First-principles data

According to r2SCAN meta-GGA, cubic CuMn$_7$O$_{12}$ [Im$\bar{3}$, #204] has a maximum magnetic moment on an individual atom of 3.32 Bohr magnetons, a spontaneous magnetization of 1.57 T, a Fermi-level spin polarization magnitude of 100 % and a FM stabilisation energy against the most favourable competing order of 61 meV per magnetic atom.

At the HSEsol level, Ba4As3 [I-43d] shows a maximum magnetic moment on an individual atom of 0.15 Bohr magnetons and a spontaneous magnetization of 0.03 T.

According to r2SCAN+U, Al5CrO6(OH)6 [P21/m] (remark: the magnetic order is undecided) has a maximum magnetic moment on an individual atom of 2.41 Bohr magnetons, a spontaneous magnetization of 0.00 T and a FM stabilisation energy against the most favourable competing order of -1 meV per magnetic atom.

According to r2SCAN+U, orthorhombic CoMnCrO$_4$ [Imma, #74] has a maximum magnetic moment on an individual atom of 3.42 Bohr magnetons, a spontaneous magnetization of 0.63 T and a FM stabilisation energy against the most favourable competing order of -54 meV per magnetic atom.

At the r2SCAN+U+rVV10 level, monoclinic LiVCl$_3$ [C2/m, #12] shows a maximum magnetic moment on an individual atom of 2.48 Bohr magnetons, a spontaneous magnetization of 0.00 T and a FM stabilisation energy against the most favourable competing order of -10 meV per magnetic atom.

According to r2SCAN meta-GGA, orthorhombic CsMnCrTe$_2$ [Cccm, #66] has a maximum magnetic moment on an individual atom of 4.20 Bohr magnetons, a spontaneous magnetization of 0.00 T and a FM stabilisation energy against the most favourable competing order of -369 meV per magnetic atom.

At the r2SCAN+rVV10 level, orthorhombic Mn$_3$FeCrS$_5$ [C222$_1$, #20] shows a maximum magnetic moment on an individual atom of 4.09 Bohr magnetons, a spontaneous magnetization of 0.00 T and a FM stabilisation energy against the most favourable competing order of -283 meV per magnetic atom.

At the DFT (PBE) level, hexagonal Y$_3$Mg$_3$MnGe$_2$ [P$\bar{6}$2m, #189] shows a maximum magnetic moment on an individual atom of 3.45 Bohr magnetons, a spontaneous magnetization of 0.18 T, a Fermi-level spin polarization magnitude of 51 % and a FM stabilisation energy against the most favourable competing order of 19 meV per magnetic atom.

At the r2SCAN meta-GGA level, hexagonal LaEu$_3$Rh$_2$Si$_6$ [P6/mmm, #191] shows a maximum magnetic moment on an individual atom of 6.69 Bohr magnetons, a spontaneous magnetization of 0.00 T, a Fermi-level spin polarization magnitude of 0.0 % and a FM stabilisation energy against the most favourable competing order of -2 meV per magnetic atom.

According to r2SCAN meta-GGA, tetragonal NaMnGe [P4/nmm, #129] has a maximum magnetic moment on an individual atom of 3.91 Bohr magnetons, a spontaneous magnetization of 0.70 T, a Fermi-level spin polarization magnitude of 12 % and a FM stabilisation energy against the most favourable competing order of 16.3 meV per magnetic atom.

At the r2SCAN+U level, orthorhombic TlFe$_2$OF$_5$ [Immm, #71] shows a maximum magnetic moment on an individual atom of 3.84 Bohr magnetons, a spontaneous magnetization of 0.00 T and a FM stabilisation energy against the most favourable competing order of -220 meV per magnetic atom.

According to r2SCAN+rVV10, tetragonal YRhSi [P4/nmm, #129] has a maximum magnetic moment on an individual atom of 0.10 Bohr magnetons, a spontaneous magnetization of 0.06 T, a Fermi-level spin polarization magnitude of 26 % and a FM stabilisation energy against the most favourable competing order of 16.3 meV per magnetic atom.